Simulation summary

Au2NiSn (space group #160), +5.4% shear strain between [1-100] and [0001] | HSE06 | calculated electronic band gap 0.00 eV
C4HfMoTi2 (space group #12), +0.75% biaxial strain in the (001) plane | r2SCAN | length of lattice vector a 10.41 Å | lattice parameter b 3.144 Å | c-axis length 5.382 Å | D_calc 8.016 g/cc | mean nearest-neighbour distance 2.178 Å | minimum first-shell coordination distance d_min of Mo 2.193 Å
FePt2Ga (space group I4/mmm), -2% uniaxial strain along [001] | PET-OMat-S (machine-learned potential) | volume 14.4 Å^3/atom
AsGa5N2P2 (space group #20) | r2SCAN | harmonic average of the effective mass of holes over crystal directions 0.220 m_0 | relative energy vs. Imm2 ordering -0.611 meV/atom
Br2Cl4Ge3 (space group #164) | r²SCAN+rVV10 | volume 26.5 Å^3/atom
CoGaNi2 (space group #123), -3% biaxial strain in the (001) plane, other dimensions held | LDA (VWN) | net magnetic moment μ 0.41 Bohr magnetons per atom
Al3HfNiPt2Zr2 (space group #46) | r2SCAN | D_calc 9.662 g/cc | mean nearest-neighbour distance 2.626 Å | length of lattice vector a 7.103 Å | lattice parameter b 12.22 Å | c-axis length 7.054 Å
L12 uranium trialuminide | TM (remark: not the ground state) | calculated electronic band gap 0.00 eV [experiment: band gap = 0 eV (a metal, no gap)]